## V$_5$Fe$_6$Sn (Immm)
r²SCAN results
net moment: 0.5 μB/atom